Computed values

## gaseous PdOCl, name: chlorooxopalladium
ωB97X-D3(BJ) results
Hirshfeld charge of the palladium atom: 0.70 e
Hirshfeld charge of the oxygen atom: -0.26 e
Hirshfeld charge of the chlorine atom: -0.44 e
Hirshfeld spin on Pd: 1.52
Hirshfeld spin on O: 1.32
Hirshfeld spin on Cl: 0.16

## gaseous Pd(CO)4⁻, doublet, in loosely held pieces, anion of: tetracarbonylpalladium
ωB97X-D3(BJ) results
Hirshfeld charge of the palladium atom: 0.25 e
Hirshfeld spin on Pd: 0.11

## gaseous Pd(PF3)⁻, doublet, anion of: (trifluorophosphine)palladium
ωB97X-D3(BJ) results
Hirshfeld charge of the palladium atom: -0.32 e
Hirshfeld charge on the PF3 ligand: -0.68 e
Hirshfeld spin on Pd: 0.72
Hirshfeld spin population on the trifluorophosphine ligand: 0.28

## gaseous PdMe, name: methylpalladium
ωB97X-D3(BJ) results
Hirshfeld charge of the palladium atom: 0.28 e
Hirshfeld charge of the methyl ligand: -0.28 e
Hirshfeld spin on Pd: 0.80
Hirshfeld spin population of the methyl group: 0.20

## gaseous PdCl2, name: palladium dichloride
ωB97X-D3(BJ) results
Hirshfeld charge of the palladium atom: 0.69 e
Hirshfeld charge on each Cl atom: -0.35 e
Hirshfeld spin on Pd: 1.41
per-atom Cl Hirshfeld spin population: 0.29

## gaseous PdCp(OH), name: (cyclopentadienyl)(hydroxo)palladium
ωB97X-D3(BJ) results
remark: a ground state's spin is unsure
Hirshfeld charge of the palladium atom: 0.63 e
Hirshfeld partial charge on the cyclopentadienyl (Cp) ligand: -0.24 e
Hirshfeld (stockholder) charge of coordinated OH: -0.39 e
Hirshfeld spin on Pd: 1.17
Hirshfeld spin population on the Cp ligand: 0.56
Hirshfeld spin population of the OH ligand: 0.27

## gaseous PdF2⁻, doublet, anion of: palladium difluoride
ωB97X-D3(BJ) results
Hirshfeld charge of the palladium atom: 0.26 e
Hirshfeld charge on each F atom: -0.63 e
Hirshfeld spin on Pd: 0.95
per-atom F Hirshfeld spin population: 0.02

## gaseous PdCl2(PMe3)⁻, doublet, anion of: dichloro(trimethylphosphine)palladium
ωB97X-D3(BJ) results
Hirshfeld charge of the palladium atom: 0.34 e
Hirshfeld q$_{min}$(Cl): -0.65 e
maximum Cl partial atomic charge (Hirshfeld): -0.62 e
Hirshfeld charge on the trimethylphosphine ligand: -0.07 e
Hirshfeld spin on Pd: 0.69
per-atom Cl Hirshfeld spin population: 0.08